DFT results

When Sr7Ag2Al12O24 [R3m] is calculated with r2SCAN with independent particles and HSE06's gap, where absorption reaches 1 per μm (remark: by direct transitions alone, 0.16 eV above the indirect gap), the threshold energy hν for an absorption coefficient of 1 per micron is 2.83 eV.
We ran r2SCAN with independent particles and HSE06's gap, where absorption reaches 1 per μm on Mg2CdMoO6 [R3] (remark: by direct transitions alone, 0.10 eV above the indirect gap) and found that its threshold energy hν for an absorption coefficient of 1 per micron is 3.69 eV.
We ran r2SCAN+rVV10 with independent particles and HSE06's gap, where absorption reaches 1 per μm on chalcopyrite CuGaTe2 [I-42d] and found that its threshold energy hν for an absorption coefficient of 1 per micron is 1.45 eV.
We ran r2SCAN+rVV10 with independent particles and HSE06's gap, where absorption reaches 1 per μm on CsGaSe2-mC16 [C2/c] (remark: by direct transitions alone, 0.21 eV above the indirect gap) and found that its threshold energy hν for an absorption coefficient of 1 per micron is 3.75 eV.
When Sn2Ta2O7 [I4_1md] is calculated with r2SCAN with independent particles and HSE06's gap, where absorption reaches 1 per μm (remark: by direct transitions alone, 0.16 eV above the indirect gap), the threshold energy hν for an absorption coefficient of 1 per micron is 2.74 eV.
When Cs3Nb(O2)4 [I-42m] is calculated with r2SCAN with independent particles and HSE06's gap, where absorption reaches 1 per μm (remark: by direct transitions alone, 0.19 eV above the indirect gap), the threshold energy hν for an absorption coefficient of 1 per micron is 4.86 eV.
When Na5MgSnSb [Pmmn] is calculated with r2SCAN+rVV10 with independent particles and r2SCAN+rVV10's gap, where absorption reaches 1 per μm, the threshold energy hν for an absorption coefficient of 1 per micron is 0.76 eV.
We ran r2SCAN+rVV10 with independent particles and HSE06's gap, where absorption reaches 1 per μm on LiAgTe2 [Pnma] and found that its threshold energy hν for an absorption coefficient of 1 per micron is 1.52 eV.
We ran r2SCAN with independent particles and G0W0's gap, where absorption reaches 1 per μm on Sr(HF)2(HF2)F [P1] (gap: G0W0, wavelength: 150, thickness: 500) and found that its threshold energy hν for an absorption coefficient of 1 per micron is 12.63 eV.
We ran r2SCAN with independent particles and HSE06's gap, where absorption reaches 1 per μm on SrMgSi [Pnma] (gap: HSE06, wavelength: 589, thickness: 500) (remark: by direct transitions alone, 0.21 eV above the indirect gap) and found that its threshold energy hν for an absorption coefficient of 1 per micron is 0.57 eV.
We ran r2SCAN+D4 with independent particles and r2SCAN+D4's gap, where absorption reaches 1 per μm on wurtsalt ZnZrN2 [P3m1] (remark: by direct transitions alone, 0.63 eV above the indirect gap) and found that its threshold energy hν for an absorption coefficient of 1 per micron is 3.12 eV.
We ran r2SCAN+rVV10 with independent particles and HSE06's gap, where absorption reaches 1 per μm on PtBr2F2 [Cmmm] (remark: by direct transitions alone, 0.81 eV above the indirect gap) and found that its threshold energy hν for an absorption coefficient of 1 per micron is 2.27 eV.
When NaTaO3 [R-3] (gap: HSE06, wavelength: 589, thickness: 500) is calculated with r2SCAN with independent particles and HSE06's gap, where absorption reaches 1 per μm (remark: by direct transitions alone, 0.05 eV above the indirect gap), the threshold energy hν for an absorption coefficient of 1 per micron is 6.41 eV.
We ran r2SCAN with independent particles and r2SCAN's gap, where absorption reaches 1 per μm on K2Zn3SiAs4 [C222] and found that its threshold energy hν for an absorption coefficient of 1 per micron is 1.33 eV.
When AlSbO3 [R-3] is calculated with r2SCAN+rVV10 with independent particles and G0W0's gap, where absorption reaches 1 per μm (remark: by direct transitions alone, 0.83 eV above the indirect gap), the threshold energy hν for an absorption coefficient of 1 per micron is 5.81 eV.
When WSb2O6 [Pc] (gap: HSE06, wavelength: 1310, thickness: 500) is calculated with r2SCAN with independent particles and HSE06's gap, where absorption reaches 1 per μm (remark: by direct transitions alone, 0.45 eV above the indirect gap), the threshold energy hν for an absorption coefficient of 1 per micron is 3.30 eV.
When Hg3TiMoO2F8 [Pc] (gap: G0W0, wavelength: 589, thickness: 500) is calculated with r2SCAN with independent particles and G0W0's gap, where absorption reaches 1 per μm (remark: by direct transitions alone, 0.04 eV above the indirect gap), the threshold energy hν for an absorption coefficient of 1 per micron is 4.74 eV.
We ran r2SCAN with independent particles and HSE06's gap, where absorption reaches 1 per μm on RbBrF6 [R-3m] (remark: by direct transitions alone, 0.04 eV above the indirect gap) and found that its threshold energy hν for an absorption coefficient of 1 per micron is 5.20 eV.
We ran r2SCAN with independent particles and HSE06's gap, where absorption reaches 1 per μm on KNaAgPS4 [I-4] (gap: HSE06, wavelength: 1064, thickness: 500) (remark: by direct transitions alone, 0.47 eV above the indirect gap) and found that its threshold energy hν for an absorption coefficient of 1 per micron is 3.67 eV.
We ran r2SCAN+rVV10 with independent particles and HSE06's gap, where absorption reaches 1 per μm on InOF [Pmn2_1] (remark: by direct transitions alone, 0.14 eV above the indirect gap) and found that its threshold energy hν for an absorption coefficient of 1 per micron is 3.11 eV.
When Ca3PN [Pnma] is calculated with r2SCAN+rVV10 with independent particles and HSE06's gap, where absorption reaches 1 per μm, the threshold energy hν for an absorption coefficient of 1 per micron is 2.20 eV.
When Ag3I5 [C2] is calculated with r2SCAN+rVV10 with independent particles and HSE06's gap, where absorption reaches 1 per μm, the threshold energy hν for an absorption coefficient of 1 per micron is 1.99 eV.
When Ca3Zn2As2H4 [I4/mmm] is calculated with r2SCAN with independent particles and r2SCAN's gap, where absorption reaches 1 per μm (remark: by direct transitions alone, 1.04 eV above the indirect gap), the threshold energy hν for an absorption coefficient of 1 per micron is 2.02 eV.
When B2S3 [P2_1/c] is calculated with r2SCAN+rVV10 with independent particles and HSE06's gap, where absorption reaches 1 per μm (remark: by direct transitions alone, 0.68 eV above the indirect gap), the threshold energy hν for an absorption coefficient of 1 per micron is 3.55 eV.